Simulation summary

Compound  System  Functional  Remark  Electronic energy of the doublet relative to the quartet [eV]
gaseous MoBr4⁻  quartet, anion of: molybdenum tetrabromide  B2GP-PLYP-D3(BJ)//ωB97X-D3(BJ)  the doublet is spin-contaminated, so the true gap may differ much  0.47
gaseous MoFCl3⁻  quartet, anion of: trichlorofluoromolybdenum  ωB97M-V//ωB97X-D3(BJ)  the doublet is spin-contaminated, so the true gap may differ much  0.45
gaseous ReF4  name: rhenium tetrafluoride  r²SCAN-D4//ωB97X-D3(BJ)  the doublet is spin-contaminated, so the true gap may differ much  0.14
gaseous MoCl3Br⁻  quartet, anion of: bromotrichloromolybdenum  B2GP-PLYP-D3(BJ)//ωB97X-D3(BJ)  the doublet is spin-contaminated, so the true gap may differ much  0.48